[r²SCAN ΔSCF] amorphous indium-zinc oxide (1:3 In:Zn), O atom (neighbours Zn at 1.95 Å (which has 4 O), Zn at 2.05 Å (5 O), In at 2.14 Å (4 O), In at 2.27 Å (6 O); 1.93 Å from the defect) at an O vacancy (charge +2; the missing O was bonded to 1 In and 3 Zn; nearest metals Zn at 2.3 Å, In at 2.3 Å, Zn at 2.6 Å, Zn at 2.7 Å and Zn at 2.7 Å) (remark: not checked against measurements; a learned potential made the glass; without the cell's charged background, about 0.2 eV higher per unit of positive charge): O 1s binding energy relative to the average for oxygen in the defect-free film = 0.35 eV
[r²SCAN ΔSCF] amorphous gallium-zinc oxide (1:5 Ga:Zn), O atom (neighbours Ga at 1.88 Å (which has 4 O), Zn at 1.95 Å (4 O), Zn at 1.99 Å (4 O), Zn at 2.24 Å (5 O); 2.49 Å from the defect) at an O vacancy with one H 2.4 Å away (charge -1; as H on metal; the missing O was bonded to 4 Zn; the metals nearest to the vacant site are Zn at 1.6 Å, Zn at 1.6 Å, Zn at 1.8 Å, Zn at 2.3 Å and Zn at 3.2 Å) (remark: not checked against measurements; a learned potential made the glass; the structure isn't a minimum in HSE06; it may ionize in a larger cell; metals trap two of the electrons, and in HSE06 such forms are almost never as stable as charge +1; without the cell's charged background, about 0.2 eV higher per unit of positive charge): O 1s binding energy relative to the average for oxygen in the defect-free film = 0.16 eV
[HSE06 ΔSCF on r²SCAN geometries] amorphous Ga-Zn oxide (Ga:Zn = 1:1), O atom (neighbours Ga at 1.83 Å (which has 4 O), Ga at 1.87 Å (4 O), Zn at 2.07 Å (4 O)), defect-free, quenched sample 6 (remark: not checked against measurements; a learned potential made the glass): O 1s binding energy relative to the average for oxygen in the defect-free film = 0.33 eV
[LAK ΔSCF on r²SCAN geometries] amorphous SiO2 between W(110) electrodes with 1.8 more O per nm², O atom (bonded to 1 Si at 1.64 Å and 2 W at 2.05 to 2.24 Å; 2.1 Å from the defect's centre; 1.3 Å outside the electrode's outer plane) at a W vacancy (in the electrode's outer plane) in a stack (remark: atoms' shifts narrowly missed their lab check; one small model of the interface; the stack has a lower, rebuilt form): O 1s CLS vs. the same atom with the defect absent = -0.41 eV
[r²SCAN ΔSCF on r²SCAN+rVV10 geometries] hydroxylated bixbyite Y2O3(111), with 3.1 bridging OH per nm², O atom (in C5HF6O2; bonded to C, and to Y of the surface; one of 2 alike) of reacted hexafluoroacetylacetone (enol) (split into C5HF6O2 (on Y) and H (on O)), coverage 0.52 per nm² (remark: not checked against measurements; other products may be lower; less sure, as electrons probably drifted into a level that the hole pulls down): O 1s chemical shift relative to O bonded to C in gas-phase Hhfac = -2.67 eV, ΔBE_fs(O 1s) relative to O bonded to C in gas-phase Hhfac = -1.28 eV
[LAK ΔSCF on r²SCAN geometries] amorphous indium-gallium oxide (1:5 In:Ga), O atom (neighbours Ga at 1.80 Å (which has 4 O), Ga at 1.92 Å (5 O), In at 2.10 Å (5 O); 2.4 Å from the defect) at an O vacancy holding one H (charge -1; as H on metal; the missing O was bonded to 1 In and 2 Ga; nearest metals Ga at 1.6 Å, In at 1.7 Å, Ga at 2.2 Å, Ga at 3.3 Å and In at 3.4 Å) (remark: not checked against measurements; a learned potential made the glass; metals trap two of the electrons, and in HSE06 such forms are almost never as stable as charge +1; includes a lasting rearrangement of the glass; without the cell's charged background, about 0.2 eV higher per unit of positive charge): O 1s binding energy relative to the average for oxygen in the defect-free film = -0.57 eV
[r²SCAN ΔSCF on r²SCAN+rVV10 geometries] fluorinated monoclinic HfO2(-111), with 18.3 F per nm², O atom (bonded to C, and to Hf of the surface) of intact adsorbed EtCOOH, coverage 0.76 per nm² (remark: not checked against measurements; the surface is metastable, as it has a lower form; a bond of the surface opens): O 1s CLS relative to O bonded to C in gas-phase propanoic acid = 1.16 eV, initial-state part of the O 1s shift (relative to O bonded to C in gaseous EtCOOH) = 2.67 eV, final-state (screening) part of the O 1s shift (relative to O bonded to C in gaseous EtCOOH) = -1.51 eV
[HSE06 ΔSCF on r²SCAN geometries] amorphous In-Ga-Zn oxide (In:Ga:Zn = 2:1:3), O atom (of a hydroxyl; neighbours Zn at 1.97 Å (which has 4 O), Zn at 1.97 Å (4 O), Zn at 2.10 Å (4 O); H at 0.986 Å; 0.99 Å from the defect) at interstitial H (charge +1; as a hydroxyl; nearest metals Zn at 2.4 Å, Zn at 2.5 Å, Zn at 2.6 Å, Ga at 2.9 Å and Zn at 3.2 Å) (remark: a learned potential made the glass; includes a lasting rearrangement of the glass; without the cell's charged background, about 0.2 eV higher per unit of positive charge): O 1s binding energy relative to the average for oxygen in the defect-free film = 2.10 eV
[HSE06 ΔSCF] HfO2 film on the Si(001) substrate, O atom (bonded to 1 Si at 1.63 Å and 1 Hf at 2.07 Å with an angle of 137°; 3.6 Å from the defect's centre; 0.9 Å into the amorphous HfO2 from the interface) at a Si dangling bond (backed by three Si) with added Cl (charge 0; at the interface) in a stack (remark: atoms' shifts narrowly missed their lab check; one small model of the interface): O 1s core-level shift with respect to the mean binding energy in the interior of a-HfO2 without the defect = 0.35 eV
[HSE06 ΔSCF on r²SCAN geometries] bixbyite Sc2O3, Mg–Mg complex (MgSc–MgSc), charge 0, on the Sc site with 6 O at 2.08 to 2.16 Å and the Sc site with 6 O at 2.12 Å, atom: O with 1 O at 1.53 Å, 2 Mg at 2.04 to 2.34 Å and 1 Sc at 2.29 Å, 2.0 Å from the defect (remark: such values missed their lab check): O 1s XPS chemical shift relative to the defect-free host = 2.45 eV
[r²SCAN ΔSCF] amorphous mixed oxide of indium, gallium and zinc in the atomic proportions 2:3:1, O atom (neighbours Ga at 1.92 Å (which has 4 O), Ga at 1.99 Å (5 O), In at 2.29 Å (5 O), In at 2.49 Å (5 O); 2.53 Å from the defect) at an O vacancy (charge +2; the missing O was bonded to 2 In and 2 Ga; nearest metals Ga at 2.1 Å, In at 2.3 Å, Ga at 2.4 Å, In at 2.7 Å and Ga at 3.3 Å) (remark: not checked against measurements; a learned potential made the glass; without the cell's charged background, about 0.2 eV higher per unit of positive charge): O 1s binding energy relative to the average for oxygen in the defect-free film = 0.71 eV
[HSE06 ΔSCF on r²SCAN geometries] rutile GeO2, Ga–vacancy complex (GaGe–VO), charge -1, atom: O with 2 Ge at 1.86 to 1.87 Å and 1 Ga at 1.91 Å, 1.9 Å from the defect (remark: such values missed their lab check): O 1s XPS chemical shift relative to the defect-free host = -0.60 eV
[LAK ΔSCF on r²SCAN geometries] amorphous mixed oxide of indium, gallium and zinc in the atomic proportions 1:1:4, O atom (neighbours Zn at 1.97 Å (which has 3 O), Ga at 1.97 Å (5 O), Zn at 2.03 Å (4 O), In at 2.19 Å (6 O); 2.66 Å from the defect) at an O vacancy with one H 3.4 Å away (charge -1; as H on metal; the missing O was bonded to 1 Ga and 2 Zn; the metals nearest to the vacant site are Zn at 1.6 Å, Zn at 1.7 Å, Zn at 2.1 Å, Zn at 2.2 Å and Zn at 3.3 Å) (remark: not checked against measurements; a learned potential made the glass; it may ionize in a larger cell; metals trap two of the electrons, and in HSE06 such forms are almost never as stable as charge +1; includes a lasting rearrangement of the glass; without the cell's charged background, about 0.2 eV higher per unit of positive charge): O 1s binding energy relative to the average for oxygen in the defect-free film = -0.23 eV
[PBEsol ΔSCF on r²SCAN geometries] HfSiO4 (I41/amd), Si–Si complex (SiHf–SiHf), charge -2, atom: O with 2 Si at 1.59 to 1.62 Å, 1.6 Å from the defect (remark: such values missed their lab check): O 1s XPS chemical shift relative to the defect-free host = -0.39 eV
[PBEsol ΔSCF on r²SCAN+rVV10 geometries] OH-terminated α-cristobalite SiO2(101) bearing 4.9 single Si–OH groups per square nanometer, O atom (in C4H11HfO3; bonded to C and Hf; one of 2 alike) of the adsorbed product of the step O-Hf(OEt)3* + H2O → O-Hf(OH)(OEt)2* + EtOH (earlier: Hf(OEt)4 monomer binds at O-H and loses OEt as EtOH), adsorption density 0.61 nm⁻² (remark: not checked against measurements; the product may have lower forms): core-level O 1s binding-energy shift (relative to O bonded to C and Hf in gaseous Hf(OEt)4, a mean over 4 such atoms) = 0.39 eV
[HSE06 ΔSCF] GeO2 film on the Ge(001) substrate, O atom (bonded to 3 Ge at 1.84 to 2.00 Å; 5.1 Å from the defect's centre; 1.9 Å into the amorphous GeO2 from the interface) at an O vacancy (charge 0; 4.9 Å into the amorphous GeO2 from the interface) in a stack (remark: atoms' shifts narrowly missed their lab check; one small model of the interface; atoms move off their sites; not converged with the cell's size): O 1s CLS vs. the same atom with the defect absent = 1.54 eV
[HSE06 ΔSCF on r²SCAN geometries] bixbyite In2O3 (Ia-3), Zr–F complex (Zr_In–F_i), charge 0, on the In site with 6 O at 2.13 to 2.23 Å, atom: O with 1 Zr at 2.07 Å, 3 In at 2.08 to 2.61 Å and 1 F at 2.39 Å, 2.1 Å from the defect (remark: such values missed their lab check): O 1s XPS chemical shift relative to the defect-free host = -0.42 eV
[PBEsol ΔSCF on r²SCAN+rVV10 geometries] hydroxylated monoclinic ZrO2(-111), with 4.5 bridging OH per nm², O atom (bonded to C, and to Zr of the surface) of intact adsorbed CoCp(CO)2, coverage 0.75 per nm² (remark: not checked against measurements; less sure, as electrons probably drifted into a level that the hole pulls down): core-level O 1s binding-energy shift (relative to O bonded to C in gaseous CoCp(CO)2) = -0.42 eV
[RPBE ΔSCF on r²SCAN+rVV10 geometries] bare NiSi (010) substrate (Pnma axes, b < a, c), O atom (bonded to H and C, and to Si of the surface) of intact adsorbed tBuOH, adsorption density 0.89 nm⁻² (remark: not checked against measurements; the thin slab distorts; the surface is metastable, as it has a lower form): core-level O 1s binding-energy shift (relative to O bonded to H and C in gaseous tBuOH, after adding the adsorbate-free surface's work function) = -0.07 eV
[LAK ΔSCF on r²SCAN geometries] amorphous gallium-zinc oxide (5:1 Ga:Zn), hydroxyl's O at interstitial H (charge -1; with two electrons trapped on metals) (remark: a learned potential made the glass; without the cell's charged background, about 0.2 eV higher per unit of positive charge; some sites may ionize in a larger cell; some sites aren't minima in HSE06; most sites include a lasting rearrangement of the glass): mean O 1s core-level binding-energy shift over 36 sites (relative to the O mean in the defect-free film) = 0.89 eV, O 1s binding energy minus its mean over O atoms in the defect-free film, lowest of 36 sites = -0.06 eV, O 1s core-level shift (CLS) from the mean O 1s BE of the defect-free film, maximum across 36 sites = 1.79 eV, mean O 1s core-level binding-energy shift over the 20 sites bonded to 2 Ga (relative to the O mean in the defect-free film) = 0.95 eV, mean O 1s binding-energy shift of the 6 sites coordinated by 2 Ga and 1 Zn, referenced to the mean for O in the defect-free film = 0.74 eV, mean O 1s binding-energy shift of the 7 sites coordinated by 1 Ga and 1 Zn, referenced to the mean for O in the defect-free film = 0.66 eV
[HSE06 ΔSCF on r²SCAN geometries] amorphous In-Ga-Zn oxide (In:Ga:Zn = 1:4:1), O atom (of a hydroxyl; neighbours Zn at 2.01 Å (which has 4 O), In at 2.16 Å (5 O); H at 0.966 Å; 0.97 Å from the defect) at interstitial H (charge -1; as a hydroxyl; nearest metals Zn at 2.7 Å, In at 2.7 Å, In at 3.1 Å, Zn at 3.2 Å and Ga at 3.3 Å) (remark: a learned potential made the glass; metals trap two of the electrons, and in HSE06 such forms are almost never as stable as charge +1; without the cell's charged background, about 0.2 eV higher per unit of positive charge): O 1s binding energy relative to the average for oxygen in the defect-free film = 0.54 eV
[HSE06 ΔSCF] amorphous ZrO2/amorphous Al2O3 heterostructure, O atom (bonded to 2 Al at 1.79 to 1.98 Å and 1 Zr at 2.04 Å; 4.8 Å from the defect's centre; 0.2 Å into the amorphous Al2O3 from the interface) at an O vacancy (charge 0; 0.9 Å into the amorphous Al2O3 from the interface) in a stack (remark: atoms' shifts narrowly missed their lab check; one small model of the interface; includes a wider rearrangement of the stack; includes this model's interface dipole): O 1s core-level shift with respect to the mean binding energy in the interior of a-ZrO2 without the defect = 0.31 eV
[PBEsol ΔSCF on r²SCAN+rVV10 geometries] GaN(10-10), with one NH2 on each top Ga and one H on each top N, O atom (in C2H3O2, which has no bond to the surface; bonded to C; accepting 2 H bonds from N; one of 2 alike) of reacted acetic acid (split into C2H3O2 (with no bond to the surface) and H (on N)), coverage 1.01 per nm² (remark: not checked against measurements; other products may be lower): chemical shift ΔEb of the oxygen 1s binding energy relative to oxygen bonded to carbon in AcOH vapour = -3.25 eV
[r²SCAN ΔSCF on HSE06 geometries] a-SiO2-coated a-InGaZnO4 (model structure 2), O atom (bonded to 1 H at 0.96 Å, 1 Si at 1.68 Å and 1 In at 2.39 Å; bonded to the added H; 2.0 Å into the amorphous SiO2 from the interface) at interstitial H (charge +1; 2.8 Å into the amorphous SiO2 from the interface) in a stack (remark: atoms' shifts narrowly missed their lab check; one small model of the interface; includes this model's interface dipole): O 1s core-level shift with respect to the mean binding energy in the interior of a-InGaZnO4 without the defect = 3.68 eV